Simulation summary

Q: What does r2SCAN molecular dynamics give for a recoil event initiated on the nitrogen sublattice of Si2N2O (disilicon dinitride oxide) (sinoite-type, a > b > c, coordinated by 3 Si, 200-atom cell, T = 0 K, initial velocity along [0.71 -0.33 1], 32° from a bond vector toward a neighbor, aimed to miss the Si atom 1.4 Å ahead by 0.9 Å)?
A: The greatest kinetic energy of any other atom (after a recoil of 11.9 eV) is 2.5 eV, the greatest kinetic energy of any other atom (after a recoil of 14.3 eV) is 2.9 eV, the greatest kinetic energy of any other atom (after a recoil of 17.2 eV) is 3.5 eV, the greatest kinetic energy of any other atom (after a recoil of 20.6 eV) is 4.1 eV, the greatest kinetic energy of any other atom (after a recoil of 24.8 eV) is 4.7 eV and the greatest kinetic energy of any other atom (after a recoil of 27.1 eV) is 5.1 eV.